* reaction 2 Ni(CH2CHCH2)2(g) + 6 Al(CH3)2Cl(g) → Ni2Al3(s) + 3 Al(CH3)Cl2(g) + 21/2 C2H2(g) + 13 H2(g): RPBE//rev-vdW-DF2 (remark: this method missed its lab check, putting depositions too far uphill) electronic energy of reaction 23.37 eV, Gibbs free energy of reaction at 200 °C and 1 bar partial pressure of each gas 9.57 eV, Gibbs free energy of reaction at 300 °C and 1 bar partial pressure of each gas 7.31 eV, Gibbs free energy of reaction at 400 °C and 1 bar partial pressure of each gas 5.00 eV
* wurtzite-type GaN with zinc substituted on 25% and silicon on 25% of the cation sites, unstressed, one Ga24Zn12Si12N48 SQS, +P to −P along the lowest unconstrained path located, 48 f.u. switched: HSE06 on r2SCAN+rVV10 geometries (remark: not checked against measurements) switching barrier Eb 103.9 meV per formula unit
* wz-Ga0.75Sc0.25N with a cation-site La concentration of 12.5%, unstressed, one Ga30Sc12La6N48 SQS, +P to −P along the lowest unconstrained path located, 48 f.u. switched: r2SCAN+rVV10 (remark: not checked against measurements) switching barrier Eb 53.0 meV per formula unit
* reaction Co(CH3NC(CH3)NCH2)(Me-amd)* → Co(Me-amd)* + CH3NC(CH3)NCH2* on Al/Co-terminated CoAl(110), Me-amd: N,N'-dimethylacetamidinate: r2SCAN+rVV10//rev-vdW-DF2 (remark: the same calculation in rev-vdW-DF2 missed its lab check; the energy of spin polarization is rev-vdW-DF2's; may be too high, as its change with spin is borrowed; only an estimate, as no saddle converged; the slab's lower magnetic state isn't used) Ea from the adsorbed reactant 0.61 eV
* single Cu adatom on clean α-Al2O3(0001): transition-state theory on rev-vdW-DF2 with r2SCAN+rVV10's prefactor (remark: the same calculation in r2SCAN+rVV10 missed its lab check on barriers) site-to-site jump frequency per path along the easiest direction at 25 °C 7.1e+08 s⁻¹, site-to-site jump frequency per path along the easiest direction at 100 °C 3.4e+09 s⁻¹, site-to-site jump frequency per path along the easiest direction at 250 °C 2.1e+10 s⁻¹, site-to-site jump frequency per path along the easiest direction at 400 °C 5.6e+10 s⁻¹
* NH3 adsorbed on fluorinated rutile TiO2(110), with 5.2 terminal F and 5.2 bridging F per nm², coverage 0.87 per nm², intact: r2SCAN+rVV10 (remark: the surface is metastable, as it has a lower form) slab deformation energy 1.00 eV, distortion energy of the adsorbate, E_dist,ads 0.01 eV, adsorbate-slab interaction energy, excluding deformation energies -1.89 eV, nonlocal dispersion component of E_ads -0.17 eV, ΔE_ZPE on adsorption 0.16 eV, highest harmonic vibrational frequency of the adsorbate 3564 cm^-1
* Bi2Nb3S6 [P63/mcm], r2SCAN structure: r2SCAN specific Sharvin conductance, (0001) plane 0.130 ×10¹⁵ S/m², specific Sharvin conductance, (10-10) plane 0.232 ×10¹⁵ S/m², specific Sharvin conductance, (11-20) plane 0.234 ×10¹⁵ S/m², specific Sharvin conductance, (10-11) plane 0.235 ×10¹⁵ S/m²
* amorphous HfO2 with 6.7 OH per nm², O atom (bonded to C, and to Hf of the surface; accepting an H bond from O) of intact adsorbed acetylacetone (enol), coverage 0.84 per nm²: HSE06 ΔSCF on r2SCAN+rVV10 geometries (remark: not checked against measurements; one small patch, and a learned potential made the glass) core-level shift (CLS) of O 1s with respect to O bound to C in the free acetylacetone molecule -0.28 eV
* Si(100)-(2×1) with H-Si-Si-H surface dimers (one H per dimer atom), reaction [C4H9O3P]H* + MoCl5 → [C4H9O3P]MoCl4* + HCl at a full inhibitor layer of butylphosphonic acid (bound by BuPO3H2 + H* → PC4H10O3* + H2; 5.1 per nm²), 1.18 nm² supercell: optB88-vdW//r2SCAN+rVV10 (remark: not checked against measurements; from a constrained structure, not a true saddle; its electronic state is in doubt; the true top may be higher) transition-state energy relative to the separated reactants 1.86 eV, surface reaction barrier starting from the adsorbed state 2.67 eV
* reaction Ir(MeCp)(cod)* → Ir(cyclo[CCH2CH2CHCHCH2CH2CH])(MeCp)* + H* on Ir(111) precovered with 0.6 (MeCp) per nm², 1.61 nm² cell, cod: 1,5-cyclooctadiene: rev-vdW-DF2 length of the breaking C-H bond in the transition state 1.35 Å, absolute value of the transition-state imaginary frequency, frozen slab 213 cm^-1, q_Bader(ads) at the TS 0.05 e, change in forward activation energy on including zero-point energy -0.23 eV
* H-terminated 4H-SiC(0001) (one H per surface Si atom), band of the bend of SiH bonded to three C (8 modes per cell) at the reacting site after the step Si-H* + HfCl4 → Si-HfCl3* + HCl, cell area 1.0 nm²: PBEsol (remark: not checked against measurements; the product may have lower forms; less sure, as it couples to atoms that were held; rough, from few k-points) IIR per cell (in-plane, x + y) 3000 km/mol
* aqueous cleavage of the Si-Si bond of SiH3-SiH3 (a cluster model of silicon) by water (helped by ethylenediamine), associative attack at 1 molar etchant, with 3 more water molecules included explicitly: ωB97M-V/C-PCM//B3LYP-D4 (remark: this method missed its lab check) free energy of activation ΔG_act (25 °C, max. rise from reactants or any prior minimum) 73.7 kJ mol⁻¹, log10 of the Eyring rate constant per bond (s⁻¹) at 25 °C and 1 M etchant -0.1